Crystal, Space group, Case, Theory, Remark, Result
Co, Fm-3m, "interstitial F, ferromagnetic, under 1 bar each of HF and H2, if no compound forms", r2SCAN on rescaled RPBE geometries, not checked against measurements; this functional tends to overestimate metals' moments, log10 of the solubility in F atoms per host atom (100 °C) -53.2; log10 of the solubility in F atoms per host atom (400 °C) -31.5; log10 of the solubility in F atoms per host atom (800 °C) -21.4
titanium disilicide, Fddd, "interstitial fluorine, at 1 bar F2, assuming no compound formation", r2SCAN+rVV10 on rescaled r2SCAN geometries, not checked against measurements, log10 of the solubility in F atoms per host atom (400 °C) -2.5; log10 of the solubility in F atoms per host atom (800 °C) -3.0
titanium trialuminide, I4/mmm, "interstitial fluorine, P_HF = P_H2 = 1 bar, solid solution only, compounds not considered", DFT (r2SCAN), not checked against measurements, log10 of the solubility in F atoms per host atom (100 °C) -22.3; log10 of the solubility in F atoms per host atom (400 °C) -14.2; log10 of the solubility in F atoms per host atom (800 °C) -10.4
AlIr, Pm-3m, "interstitial fluorine, P_HF = P_H2 = 1 bar, solid solution only, compounds not considered", DFT (r2SCAN), "not checked against measurements; the real crystal is probably full of vacancies, unlike this ideal one", log10 of the solubility in F atoms per host atom (100 °C) -68.1; log10 of the solubility in F atoms per host atom (400 °C) -39.5; log10 of the solubility in F atoms per host atom (800 °C) -26.2
Cu, Fm-3m, "F trapped at a vacancy, vacancies in equilibrium, under 1 bar of F2, if no compound forms", DFT (r2SCAN), "not checked against measurements; it has a very soft mode at the vacancy, so its vibrations are rough; beyond the dilute limit, so only a formal value", log10 of the solubility in F atoms per host atom (100 °C) 7.9; log10 of the solubility in F atoms per host atom (400 °C) 3.6; log10 of the solubility in F atoms per host atom (800 °C) 1.6
Ta, Im-3m, "F trapped at a vacancy, vacancies in equilibrium, under 1 bar each of HF and H2, if no compound forms", RPBE on rescaled r2SCAN geometries, not checked against measurements, log10 of the solubility in F atoms per host atom (100 °C) -38.2; log10 of the solubility in F atoms per host atom (400 °C) -22.7; log10 of the solubility in F atoms per host atom (800 °C) -15.4
Mo, Im-3m, "interstitial F, under 1 bar each of HF and H2, if no compound forms", DFT (r2SCAN), not checked against measurements, log10 of the solubility in F atoms per host atom (100 °C) -61.1; log10 of the solubility in F atoms per host atom (400 °C) -35.8; log10 of the solubility in F atoms per host atom (800 °C) -23.9
Al3Ru2, I4/mmm, "interstitial fluorine, P_HF = P_H2 = 1 bar, solid solution only, compounds not considered", RPBE on rescaled r2SCAN geometries, not checked against measurements, log10 of the solubility in F atoms per host atom (100 °C) -41.2; log10 of the solubility in F atoms per host atom (400 °C) -24.6; log10 of the solubility in F atoms per host atom (800 °C) -16.8
ZrN, Fm-3m, "interstitial F, under 1 bar each of HF and H2, if no compound forms", PBEsol on rescaled r2SCAN geometries, not checked against measurements, log10 of the solubility in F atoms per host atom (100 °C) -46.2; log10 of the solubility in F atoms per host atom (400 °C) -27.9; log10 of the solubility in F atoms per host atom (800 °C) -19.4
ScAl, Pm-3m, "interstitial F, under 1 bar of F2, if no compound forms", DFT (r2SCAN), "not checked against measurements; beyond the dilute limit, so only a formal value", log10 of the solubility in F atoms per host atom (100 °C) 38.5; log10 of the solubility in F atoms per host atom (400 °C) 19.8; log10 of the solubility in F atoms per host atom (800 °C) 11.2
ruthenium monosilicide, Pm-3m, "interstitial fluorine, at 1 bar F2, assuming no compound formation", PBEsol on rescaled r2SCAN geometries, not checked against measurements, log10 of the solubility in F atoms per host atom (100 °C) -40.1; log10 of the solubility in F atoms per host atom (400 °C) -24.0; log10 of the solubility in F atoms per host atom (800 °C) -16.5
ruthenium metal, P63/mmc, "F at a vacancy trap site, exposed to F2 gas at 1 bar, equilibrium vacancy population, compound formation suppressed", RPBE on rescaled r2SCAN geometries, not checked against measurements, log10 of the solubility in F atoms per host atom (100 °C) -32.0; log10 of the solubility in F atoms per host atom (400 °C) -19.4; log10 of the solubility in F atoms per host atom (800 °C) -13.5